Calculated properties

reaction Ru(cymene)(tmm)* + O* → Ru(tmm)* + cyclo[C(CH(CH3)2)CH(O)CHC(CH3)CHCH]* on Ru(0001), cymene: p-cymene, tmm: trimethylenemethane by rev-vdW-DF2 (remark: this method puts whole depositions too far uphill) -> reaction energy E<sub>rxn</sub>, non-interacting separate adsorbates -1.52 eV